TASK predicts that S on Si's site with added H near the interface of pseudomorphic Si0.75Ge0.25 on Si(001) (3.4 Å deep in Si, measured from interface 1) (remark: one site in one model; shallow levels aren't counted) has a stable charge state at the VBM of Si0.75Ge0.25 of 1 e and a q (EF at Si0.75Ge0.25 CBM) of 0.00 e.
HISS predicts that a Si dangling bond (backed by three Si, a centre of the Pb family) with added O near the interface of SiO2 on Si0.75Ge0.25(110) strained to Si (0.8 Å into the Si0.75Ge0.25 from interface 2) (remark: one site in one model; shallow levels aren't counted; a lower structure may be missing; the passivant also bonds to other atoms; the defect moves or rebonds away from this site) has a stable charge state at the VBM of Si0.75Ge0.25 of 1 e and a q (EF at Si0.75Ge0.25 CBM) of 0.00 e.